DFT results

[r2SCAN+rVV10] amorphous phase of Al3O3N, one H2O molecule, at rest in the deepest energy well of a single cell, centered 2.27 Å from the closest atom of the undisturbed matrix, with a closest contact of 1.58 Å between H and O (remark: a learned potential made the glass; for the intact gas, which may also react with the glass): highest harmonic vibrational wavenumber of the guest in the rigid glass = 3590 cm⁻¹, 2nd highest harmonic normal-mode frequency of the gas species with the glass network fixed = 2840 cm⁻¹, 3rd highest harmonic frequency of the guest (host atoms fixed) = 1610 cm⁻¹, guest harm. vib. freq. (4th highest, glass fixed) = 1080 cm⁻¹, guest harm. vib. freq. (5th highest, glass fixed) = 860 cm⁻¹, guest harm. vib. freq. (6th highest, glass fixed) = 600 cm⁻¹
[r2SCAN+rVV10] Si32P4O74 supercell representing PSG with Si/P = 8, one Kr atom, at rest in the deepest energy well of a single cell, centered 3.02 Å from the closest atom of the undisturbed matrix, with a closest contact of 3.21 Å between Kr and O (remark: the glass is a bond-switching model): highest harmonic vibrational wavenumber of the guest in the rigid glass = 80 cm⁻¹, 2nd highest harmonic normal-mode frequency of the gas species with the glass network fixed = 60 cm⁻¹, 3rd highest harmonic frequency of the guest (host atoms fixed) = 40 cm⁻¹
[r2SCAN+rVV10] hydrogenated amorphous silicon carbide (a-SiC:H, 42 at.% H, Si40C44H60 cell), one N2 molecule, at rest in the deepest energy well of a single cell, centered 2.9 Å from the closest atom of the undisturbed matrix, with a closest contact of 2.61 Å between N and H (remark: the glass is a bond-switching model): highest harmonic vibrational wavenumber of the guest in the rigid glass = 2480 cm⁻¹, 2nd highest harmonic normal-mode frequency of the gas species with the glass network fixed = 100 cm⁻¹, 3rd highest harmonic frequency of the guest (host atoms fixed) = 80 cm⁻¹, guest harm. vib. freq. (4th highest, glass fixed) = 60 cm⁻¹, guest harm. vib. freq. (5th highest, glass fixed) = 50 cm⁻¹, guest harm. vib. freq. (6th highest, glass fixed) = 50 cm⁻¹
[r2SCAN+rVV10] low-density amorphous form of SiO2, one CH4 molecule, TS geometry at one supercell's bottleneck, ringed by 9 Si and 9 O atoms and centred 2.62 Å from the nearest atom of the empty host, with a closest H–O contact of 2.24 Å (remark: the glass is a bond-switching model): guest harm. vib. freq. (13th highest, glass fixed) = 170 cm⁻¹, guest harm. vib. freq. (14th highest, glass fixed) = 130 cm⁻¹
[r2SCAN+rVV10] Si30C10O55H30 supercell representing OSG (SiCOH) with 1 terminal methyl per 3 Si, one CO molecule, at the saddle point of the hop through one cell's limiting aperture, centered 0.71 Å from the closest atom of the undeformed glass, nearest contact C–H 2.41 Å (remark: the glass is a bond-switching model; the gas only turns or shifts at the saddle; a lower path may be missing): highest harmonic vibrational wavenumber of the guest in the rigid glass = 2180 cm⁻¹, 2nd highest harmonic normal-mode frequency of the gas species with the glass network fixed = 220 cm⁻¹, 3rd highest harmonic frequency of the guest (host atoms fixed) = 130 cm⁻¹, guest harm. vib. freq. (4th highest, glass fixed) = 110 cm⁻¹, guest harm. vib. freq. (5th highest, glass fixed) = 90 cm⁻¹
[r2SCAN+rVV10] organosilicate glass (SiCOH) with two methyl groups to three Si (modelled as Si27C18O45H54), one Kr atom, at one cell's bottleneck, centred 1.78 Å from the nearest atom of the undisturbed glass, closest contact Kr to H 2.72 Å, at the transition state (remark: the glass is a bond-switching model; one of the path's saddles is unconfirmed, so the barrier may be too low): highest harmonic vibrational wavenumber of the guest in the rigid glass = 90 cm⁻¹, 2nd highest harmonic normal-mode frequency of the gas species with the glass network fixed = 70 cm⁻¹
[r2SCAN+rVV10] hydrogenated amorphous silicon carbonitride (SiCN:H) with 21% H (modelled as Si46N32C26H28), one N2 molecule, at one cell's bottleneck, in a ring of 8 Si, 4 C and 4 N atoms, centred 1.53 Å from the nearest atom of the undisturbed glass, closest contact N to H 1.92 Å, at the transition state (remark: the glass is a bond-switching model; for the intact gas, which may also react with the glass): highest harmonic vibrational wavenumber of the guest in the rigid glass = 2390 cm⁻¹, 2nd highest harmonic normal-mode frequency of the gas species with the glass network fixed = 350 cm⁻¹, 3rd highest harmonic frequency of the guest (host atoms fixed) = 280 cm⁻¹, guest harm. vib. freq. (4th highest, glass fixed) = 220 cm⁻¹, guest harm. vib. freq. (5th highest, glass fixed) = 170 cm⁻¹
[r2SCAN+rVV10] hydrogenated amorphous silicon (a-Si:H) containing 10% hydrogen (H12Si108 supercell), one CH4 molecule, most stable site in a single supercell, center 2.53 Å from the nearest unperturbed host atom, shortest guest–host distance d(H–H) = 2.21 Å, static (remark: a learned potential made the glass): highest harmonic vibrational wavenumber of the guest in the rigid glass = 3120 cm⁻¹, 2nd highest harmonic normal-mode frequency of the gas species with the glass network fixed = 3100 cm⁻¹, 3rd highest harmonic frequency of the guest (host atoms fixed) = 3090 cm⁻¹, guest harm. vib. freq. (4th highest, glass fixed) = 2980 cm⁻¹, guest harm. vib. freq. (5th highest, glass fixed) = 1520 cm⁻¹, guest harm. vib. freq. (6th highest, glass fixed) = 1520 cm⁻¹
[r2SCAN+rVV10] amorphous phase of HfSiO4, one H2 molecule, transition state at the bottleneck of one cell, in a ring of 3 Hf, 2 Si and 5 O atoms, centered 2.06 Å from the nearest atom of the unperturbed glass, shortest contact H–O 2.22 Å (remark: a learned potential made the glass; the top is approximate, as no saddle converged): highest harmonic vibrational wavenumber of the guest in the rigid glass = 4380 cm⁻¹, 2nd highest harmonic normal-mode frequency of the gas species with the glass network fixed = 760 cm⁻¹, 3rd highest harmonic frequency of the guest (host atoms fixed) = 620 cm⁻¹, guest harm. vib. freq. (4th highest, glass fixed) = 520 cm⁻¹, guest harm. vib. freq. (5th highest, glass fixed) = 400 cm⁻¹
[r2SCAN+rVV10] fluorinated silica glass (SiOF) at 7 at.% F (simulated as Si36F8O68), one HCl molecule, at rest in the deepest energy well of a single cell, centered 3.09 Å from the closest atom of the undisturbed matrix, with a closest contact of 2.14 Å between H and O (remark: the glass is a bond-switching model): highest harmonic vibrational wavenumber of the guest in the rigid glass = 2820 cm⁻¹, 2nd highest harmonic normal-mode frequency of the gas species with the glass network fixed = 360 cm⁻¹, 3rd highest harmonic frequency of the guest (host atoms fixed) = 290 cm⁻¹, guest harm. vib. freq. (4th highest, glass fixed) = 110 cm⁻¹, guest harm. vib. freq. (5th highest, glass fixed) = 90 cm⁻¹, guest harm. vib. freq. (6th highest, glass fixed) = 50 cm⁻¹
[r2SCAN+rVV10] amorphous phase of Si4O5N2, one CO2 molecule, transition state at the bottleneck of one cell, in a ring of 6 Si, 3 N and 3 O atoms, centered 1.77 Å from the nearest atom of the unperturbed glass, shortest contact C–O 2.40 Å (remark: a learned potential made the glass; for the intact gas, which may also react with the glass): guest harm. vib. freq. (7th highest, glass fixed) = 250 cm⁻¹, guest harm. vib. freq. (8th highest, glass fixed) = 200 cm⁻¹
[r2SCAN+rVV10] amorphous phase of Al2SiO5, one H2 molecule, at rest in the deepest energy well of a single cell, centered 2.57 Å from the closest atom of the undisturbed matrix, with a closest contact of 2.38 Å between H and O (remark: a learned potential made the glass): highest harmonic vibrational wavenumber of the guest in the rigid glass = 4360 cm⁻¹, 2nd highest harmonic normal-mode frequency of the gas species with the glass network fixed = 520 cm⁻¹, 3rd highest harmonic frequency of the guest (host atoms fixed) = 450 cm⁻¹, guest harm. vib. freq. (4th highest, glass fixed) = 360 cm⁻¹, guest harm. vib. freq. (5th highest, glass fixed) = 310 cm⁻¹, guest harm. vib. freq. (6th highest, glass fixed) = 240 cm⁻¹
[r2SCAN+rVV10] amorphous SiO2 network averaging 1/6 OH group per Si atom (model stoichiometry Si36O75H6), one CO2 molecule, TS geometry at one supercell's bottleneck, ringed by 10 Si and 10 O atoms and centred 2.44 Å from the nearest atom of the empty host, with a closest C–O contact of 2.59 Å (remark: the glass is a bond-switching model): guest harm. vib. freq. (7th highest, glass fixed) = 150 cm⁻¹, guest harm. vib. freq. (8th highest, glass fixed) = 110 cm⁻¹
[r2SCAN+rVV10] hydrogenated amorphous silicon carbonitride (SiCN:H) with 39% H (modelled as Si36N22C28H54), one CH4 molecule, at one cell's lowest site, centred 2.81 Å from the nearest atom of the undisturbed glass, closest contact H to H 2.33 Å, at rest (remark: the glass is a bond-switching model): highest harmonic vibrational wavenumber of the guest in the rigid glass = 3120 cm⁻¹, 2nd highest harmonic normal-mode frequency of the gas species with the glass network fixed = 3120 cm⁻¹, 3rd highest harmonic frequency of the guest (host atoms fixed) = 3110 cm⁻¹, guest harm. vib. freq. (4th highest, glass fixed) = 2990 cm⁻¹, guest harm. vib. freq. (5th highest, glass fixed) = 1540 cm⁻¹, guest harm. vib. freq. (6th highest, glass fixed) = 1540 cm⁻¹
[r2SCAN+rVV10] Si42C10O64 model of amorphous silicon oxycarbide containing 9 at.% carbon and no hydrogen, one H2O molecule, TS geometry at one supercell's bottleneck, ringed by 7 Si and 7 O atoms and centred 2.28 Å from the nearest atom of the empty host, with a closest H–O contact of 1.88 Å (remark: the glass is a bond-switching model; for the intact gas, which may also react with the glass): highest harmonic vibrational wavenumber of the guest in the rigid glass = 3880 cm⁻¹, 2nd highest harmonic normal-mode frequency of the gas species with the glass network fixed = 3780 cm⁻¹, 3rd highest harmonic frequency of the guest (host atoms fixed) = 1590 cm⁻¹, guest harm. vib. freq. (4th highest, glass fixed) = 500 cm⁻¹, guest harm. vib. freq. (5th highest, glass fixed) = 400 cm⁻¹, guest harm. vib. freq. (6th highest, glass fixed) = 370 cm⁻¹
[r2SCAN+rVV10] organosilicate glass (SiCOH) with 25% of its bridges as Si-CH2-Si (Si32C16O48H32 model), one NH3 molecule, bottleneck in one amorphous cell, ringed by 8 Si, 3 C and 5 O atoms, centred 2.3 Å from the closest atom of the unperturbed matrix, shortest contact d(H–H) = 1.88 Å, at the TS (remark: the glass is a bond-switching model): guest harm. vib. freq. (7th highest, glass fixed) = 370 cm⁻¹, guest harm. vib. freq. (8th highest, glass fixed) = 350 cm⁻¹, guest harm. vib. freq. (9th highest, glass fixed) = 260 cm⁻¹, guest harm. vib. freq. (10th highest, glass fixed) = 200 cm⁻¹, guest harm. vib. freq. (11th highest, glass fixed) = 160 cm⁻¹
[r2SCAN+rVV10] a-SiOCN containing 11 at.% H (Si40O40N18C10H14 cell), one Kr atom, at rest in the deepest energy well of a single cell, centered 2.87 Å from the closest atom of the undisturbed matrix, with a closest contact of 2.81 Å between Kr and H (remark: the glass is a bond-switching model): highest harmonic vibrational wavenumber of the guest in the rigid glass = 40 cm⁻¹, 2nd highest harmonic normal-mode frequency of the gas species with the glass network fixed = 30 cm⁻¹, 3rd highest harmonic frequency of the guest (host atoms fixed) = 20 cm⁻¹
[r2SCAN+rVV10] hydrogenated silicon nitride glass (SiN:H, H atomic fraction 20%) represented by Si44N62H26, one triplet O2 molecule, at rest in the deepest energy well of a single cell, centered 2.13 Å from the closest atom of the undisturbed matrix, with a closest contact of 2.15 Å between O and H (remark: the glass is a bond-switching model; the search can miss sites where the gas takes an electron or reacts): highest harmonic vibrational wavenumber of the guest in the rigid glass = 1570 cm⁻¹, 2nd highest harmonic normal-mode frequency of the gas species with the glass network fixed = 170 cm⁻¹, 3rd highest harmonic frequency of the guest (host atoms fixed) = 160 cm⁻¹, guest harm. vib. freq. (4th highest, glass fixed) = 140 cm⁻¹, guest harm. vib. freq. (5th highest, glass fixed) = 110 cm⁻¹, guest harm. vib. freq. (6th highest, glass fixed) = 90 cm⁻¹
[r2SCAN+rVV10] borophosphosilicate glass (BPSG) with 3 B and 2 P atoms per 14 Si atoms (Si28B6P4O75 cell), one H2O molecule, transition state at the bottleneck of one simulation cell, in a ring of 6 Si, 1 B, 1 P and 8 O atoms, centered 2.13 Å from the nearest atom of the unperturbed glass, shortest contact H–O 1.77 Å (remark: the glass is a bond-switching model; a lower path may be missing): guest harm. vib. freq. (7th highest, glass fixed) = 310 cm⁻¹, guest harm. vib. freq. (8th highest, glass fixed) = 270 cm⁻¹
[r2SCAN+rVV10] hydrogenated amorphous carbon (a-C:H) with 36% H (modelled as C96H54), one CH4 molecule, at one cell's bottleneck, in a ring of 17 C atoms, centred 1.57 Å from the nearest atom of the undisturbed glass, closest contact H to H 1.51 Å, at the transition state (remark: the glass is a bond-switching model; a lower path may be missing): highest harmonic vibrational wavenumber of the guest in the rigid glass = 3390 cm⁻¹, 2nd highest harmonic normal-mode frequency of the gas species with the glass network fixed = 3330 cm⁻¹, 3rd highest harmonic frequency of the guest (host atoms fixed) = 3220 cm⁻¹, guest harm. vib. freq. (4th highest, glass fixed) = 3070 cm⁻¹, guest harm. vib. freq. (5th highest, glass fixed) = 1590 cm⁻¹, guest harm. vib. freq. (6th highest, glass fixed) = 1580 cm⁻¹
[r2SCAN+rVV10] a-BN (sp²), one Ar atom, at rest in the deepest energy well of a single cell, centered 2.79 Å from the closest atom of the undisturbed matrix, with a closest contact of 2.97 Å between Ar and N (remark: the glass is a bond-switching model): highest harmonic vibrational wavenumber of the guest in the rigid glass = 170 cm⁻¹, 2nd highest harmonic normal-mode frequency of the gas species with the glass network fixed = 120 cm⁻¹, 3rd highest harmonic frequency of the guest (host atoms fixed) = 90 cm⁻¹
[r2SCAN+rVV10] methyl-terminated OSG (SiCOH) with Me/Si = 1.0 (Si22C22O33H66 cell), one HF molecule, at the saddle point of the hop through one cell's limiting aperture, centered 1.2 Å from the closest atom of the undeformed glass, nearest contact H–O 1.58 Å (remark: the glass is a bond-switching model; one of the path's saddles is unconfirmed, so the barrier may be too low; a lower path may be missing): highest harmonic vibrational wavenumber of the guest in the rigid glass = 3330 cm⁻¹, 2nd highest harmonic normal-mode frequency of the gas species with the glass network fixed = 870 cm⁻¹, 3rd highest harmonic frequency of the guest (host atoms fixed) = 750 cm⁻¹, guest harm. vib. freq. (4th highest, glass fixed) = 230 cm⁻¹, guest harm. vib. freq. (5th highest, glass fixed) = 150 cm⁻¹
[r2SCAN+rVV10] amorphous phase of Si2N2O, one N2 molecule, at rest in the deepest energy well of a single cell, centered 3.21 Å from the closest atom of the undisturbed matrix, with a closest contact of 3.08 Å between N and O (remark: a learned potential made the glass; for the intact gas, which may also react with the glass): highest harmonic vibrational wavenumber of the guest in the rigid glass = 2490 cm⁻¹, 2nd highest harmonic normal-mode frequency of the gas species with the glass network fixed = 140 cm⁻¹, 3rd highest harmonic frequency of the guest (host atoms fixed) = 120 cm⁻¹, guest harm. vib. freq. (4th highest, glass fixed) = 90 cm⁻¹, guest harm. vib. freq. (5th highest, glass fixed) = 80 cm⁻¹, guest harm. vib. freq. (6th highest, glass fixed) = 60 cm⁻¹
[r2SCAN+rVV10] amorphous phase of AlN, one Ne atom, TS geometry, diffusion bottleneck of a single cell, ring with 4 Al and 4 N, center 1.85 Å from the nearest atom of the guest-free host, shortest contact d(Ne–Al) = 1.99 Å (remark: a learned potential made the glass; bonds of the glass change): highest harmonic vibrational wavenumber of the guest in the rigid glass = 530 cm⁻¹, 2nd highest harmonic normal-mode frequency of the gas species with the glass network fixed = 410 cm⁻¹